gallium aluminum arsenide Ga7AlAs8 (space group F-43m), Cu_{i}, alloy with an ordered atomic arrangement / r2SCAN with HSE06 band edges (remark: a lower state may be missing; a charge may not be stable; a further charge may be stable) / most positive stable charge state 1 e
single gold atom on the (0001) face of rhenium / r2SCAN+rVV10 (remark: this method missed its lab check on barriers) / surface migration energy by the hopping mechanism, easiest direction 0.232 eV
reaction of Al(CH3)2Cl with Si2Cl6 to form Al(SiCl3)(CH3)2 and SiCl4 in the gas phase / ωB97M-V//ωB97X-D3(BJ) (remark: not checked against measurements) / ΔrH(298 K) 67.6 kJ/mol / Gibbs free energy of reaction at 100 °C and 1 bar 66.7 kJ/mol / Gibbs free energy of reaction at 200 °C and 1 bar 66.3 kJ/mol / Gibbs free energy of reaction at 300 °C and 1 bar 65.9 kJ/mol / Gibbs free energy of reaction at 400 °C and 1 bar 65.5 kJ/mol
one Hf atom on free-standing monolayer 1H-WSe2 with two neighbouring Se vacancies in the upper face / rev-vdW-DF2 on r2SCAN+rVV10 geometries (remark: the same calculation in r2SCAN+rVV10 missed its lab check) / E_ads at the most favorable site, referenced to the isolated atom, positive for binding 6.46 eV / ETS − E_free atom for penetration through the sheet -2.17 eV / ΔE at the most stable site, relative to an adatom on the defect-free sheet -4.82 eV / transition-state energy for passing through the sheet, relative to an adatom on the pristine sheet -0.53 eV
an O vacancy in amorphous InGaZnO4 of low density (4.75 g/cm³), 31 sampled sites that can trap electrons, Fermi level at the conduction band minimum / DFT (r2SCAN) (remark: a learned potential made the glass; not checked against measurements) / percentage of sites with q = 0 as the lowest-energy charge state 71 % / percentage of sites with q = +2 as the lowest-energy charge state 29 %
regular Si-Si bond with added H and F near the interface of Si4O5N2 on Si(001), 1.0 Å deep in Si, measured from interface 1 / hybrid DFT (HSE06) (remark: one site in one model; not checked against measurements) / energy of the passivation reaction with H2 and F2 molecules as atom reservoirs, Fermi level at the mid-gap of Si, exothermic < 0 -3.90 eV / passivation reaction energy (negative if exothermic) from HF (Fermi level at mid-gap of Si) -0.99 eV
amorphous In-Ga oxide (In:Ga = 1:5), O atom (bonded to 1 In and 2 Ga; 2.54 Å from the defect) at interstitial H (charge -1; as a hydroxyl; nearest metals Ga at 2.5 Å, Ga at 2.5 Å, Ga at 2.6 Å, Ga at 2.6 Å and Ga at 3.0 Å) / LAK on r2SCAN geometries (remark: such values missed their lab check; a learned potential made the glass; metals trap two of the electrons, and in HSE06 such forms are almost never as stable as charge +1; the sign means little, as η is near 1) / ¹⁷O quadrupole coupling constant (C_Q) -4.68 MHz
rutile titania, Os_{Ti}, overall spin moment 3 μB when the defect charge is +1, 2 μB when it is 0 / hybrid DFT (HSE06) (remark: the carrier changes its orbital on the way; depends on the cell's size; from an extrapolated curve; such barriers missed their lab check, and real ones can be far lower) / classical activation energy for electron capture at charge +1, from the CC diagram 0.02 eV
monoclinic gallia, Ca_{Ga}, defect charge +1, spin quantum number 1, Ga lattice site coordinated to 6 O, ⟨d⟩ = 2.00 Å, point symmetry approx. C1 / hybrid DFT (HSE06) / total spin population on the Ca atoms 0.00 electrons / total spin population on the Ga atoms -0.04 electrons / total spin population on the O atoms 2.04 electrons
sulfur at a Σ5 (001) twist grain boundary in face-centered cubic iridium, substitutional at Ir site, 2.71 solute atoms/nm² / LAK + Landauer transport (remark: the same calculation in r2SCAN missed its lab check on pure metals' clean boundaries; the solute changed the boundary's structure; may not be converged) / increase in resistance-area product over the clean boundary 0.221 fΩ m² / specific resistance (resistance × area) 0.844 fΩ m² / average electron reflection coefficient 62.7 % / G/A (Landauer) 0.7429 ×10¹⁵ S/m²
In–O bond cleavage in In(OH)2(H2O)-OIn(OH)2(H2O) (In2O3 cluster model) by HF2⁻ and NH4⁺ in aqueous solution, 3 additional explicit water molecules, 1 M preassociated etchant, incoming ligand binds to the metal first / r2SCAN-D4/SMD//B3LYP-D4 (remark: this method missed its lab check; the metal has fewer neighbors than in many solids, so may react far more easily than its film; the metal may hold too few waters; ωB97M-V's barriers on metals are below measured ones; forms with a further bridge, which can be much lower, were left out) / effective activation Gibbs energy at 25 °C (maximum rise above the lowest preceding minimum, reactants and off-path minima included) 55.7 kJ/mol / log10(k_Eyring/s⁻¹) per bond at 25 °C with 1 mol/L pre-associated etchant 3.0
bare NiAl(110), ordered monolayer of the sulfonic acid C12H26O3S (R-SO3H → RSO3* + ½ H2, R = dodecyl), 3.46 molecules per nm², 2 per cell / r2SCAN+rVV10 on rev-vdW-DF2 geometries (remark: not checked against measurements) / monolayer formation energy per molecule from the uncoated substrate and the vapor (negative values favorable) -2.76 eV / bare-surface work function Φ0 4.87 eV
Al at the bcc W Σ5 (210)[001] symmetric tilt GB, W substitutional site, 2.4 Å off the boundary plane, 1 solute/0.90 nm² / DFT (r2SCAN) (remark: this method missed its lab check) / solute segregation energy, referenced to a substitutional site in bulk W (negative values favour segregation) -0.35 eV
CH/η2-CuAl(001) (Al/Cu-terminated, b < c < a setting), slab cell with a surface area of 1.23 nm² / rev-vdW-DF2 (remark: not checked against measurements; the surface itself rearranges) / adlayer formation energy per adsorbate at 5.7/nm², with gaseous CH4 and H2 as reference states 1.50 eV / adlayer formation energy per adsorbate at 8.1/nm², with gaseous CH4 and H2 as reference states 1.61 eV / adlayer formation energy per adsorbate at 9.7/nm², with gaseous CH4 and H2 as reference states 1.71 eV / adlayer formation energy per adsorbate at 11.4/nm², with gaseous CH4 and H2 as reference states 2.03 eV
Si(111)(2×2) + 5.2 F/nm², adsorbed on the bare adatom–rest-atom surface, 1.53 nm² slab cell / r2SCAN+rVV10 (remark: a rebuilt layer, which a real surface needn't reach) / total number of ruptured back bonds in the cell 3
gas-phase dissociative electron attachment e⁻ + SeMe(tBu) → SeMe⁻ + tBu / B2GP-PLYP-D3(BJ)//ωB97X-D3(BJ) (remark: not checked against measurements) / thermodynamic threshold (T = 0 K) 0.79 eV
zinc-blende GaAs (space group F-43m), Si on As's site next to Te on As's site, in its lowest form at each charge / DD-r2SCAN / relaxation volume ΔV_rel of the 0 charge state 11.9 Å³ / biaxial strain coefficient of the defect formation energy ((001) plane, tensile positive), lowest value over all orientations, charge state 0 -64 meV/% / largest (most positive or least negative) strain derivative of the formation energy among defect orientations, (001) biaxial tension, q = 0 -63 meV/% / formation energy change per unit tensile strain under [110] uniaxial stress, defect charge 0 -31 meV/%
zinc-blende InAs (space group F-43m), Br on As's site, charge +2, no free-carrier scattering / HSE06 (partly with r2SCAN force constants) + T-matrix and Boltzmann transport (remark: the same calculation in r2SCAN missed its lab check on dopants that give free carriers; the defect's scattering is probably a little low) / concentration of defects at which the phonon thermal conductivity at 300 K falls by 10% 6.1e+18 cm^-3 / concentration of defects at which the phonon thermal conductivity at 300 K falls by 50% 1e+20 cm^-3
the reaction HI* → H* + I* on Ru(0001) precovered with 11.8 O per nm², 1.02 nm² cell / optB88-vdW//rev-vdW-DF2 (remark: the same calculation in rev-vdW-DF2 missed its lab check on clean surfaces' barriers; the clean surface's value is doubtful; the saddle is mainly another motion than the bond's breaking) / change in apparent activation energy relative to the clean surface, both measured from the gas phase 0.42 eV
α-quartz SiO2 (space group P3221), Zr on Si's site next to Zr on Si's site, charge -1, spin 1/2, about C1 symmetry, nucleus: O with 2 Si at 1.61 to 1.62 Å, 3.58 Å from the atom with the most spin / hybrid DFT (HSE06) (remark: a lower, rearranged state exists) / p contribution to the site's PAW-sphere spin magnetisation 0.003 electrons
gaseous GeMe2I, name: iododimethylgermanium / G0W0@ωB97X-D3(BJ)//ωB97X-D3(BJ) (remark: not checked against measurements) / electron binding energy of occupied level 1, numbered downward from the highest with degenerate levels taken together 8.0 eV / electron binding energy of occupied level 2, numbered downward from the highest with degenerate levels taken together 9.5 eV / electron binding energy of occupied level 3, numbered downward from the highest with degenerate levels taken together 9.6 eV / electron binding energy of occupied level 4, numbered downward from the highest with degenerate levels taken together 9.9 eV / electron binding energy of occupied level 5, numbered downward from the highest with degenerate levels taken together 10.7 eV / electron binding energy of occupied level 6, numbered downward from the highest with degenerate levels taken together 11.1 eV
molybdenum monophosphide (space group P-6m2), unsupported (11-20) film with a thickness of 1.13 nm, made, 7-atomic-layer slab, ordered N adsorption on the top side at a coverage of 5.6 × 10¹⁴ atoms/cm², conduction along [1-100] at 300 K / DFT (r2SCAN) (remark: not checked against measurements; magnetic here, unlike the bulk, perhaps spuriously; functionals differ widely on its moments) / width-normalized ballistic conductance 3.86 G₀/nm / area-normalized ballistic conductance 0.264 ×10¹⁵ S/m² / area-normalized ballistic conductance relative to bulk 0.445 / conductivity ratio σ/σ_bulk assuming equal, constant relaxation times 0.170 / ratio of majority-spin to total ballistic conductance 56 % / ballistic conductance ratio G/G_clean (same crystallographic direction) 0.887
zinc-blende ZnSe (space group F-43m), Sn_{Zn}, overall spin moment 1 μB when the defect charge is +1, 0 μB when it is 0 / HISS + one-dimensional multiphonon theory with HSE06 coupling (remark: from an extrapolated curve; other routes probably dominate; such values missed their lab check badly, and real capture can be far faster) / direct nonradiative multiphonon electron capture cross section at T = 300 K, initial charge state +1 5.9e-16 cm²
gas-phase protolysis YCp3 + HCOOH → Y(HCOO)Cp2 + CpH / ωB97X-D3(BJ) / length of the reacting Y–C bond in the first reactant 2.64 Å / first-reactant Mayer bond order for the Y–C bond that undergoes reaction 1.49 / atomic charge of Y in the first reactant from Hirshfeld population analysis 0.56 e / d(H–O) of the reacting bond in the second reactant 0.97 Å / H-O Mayer BO (reacting bond, reactant 2) 0.95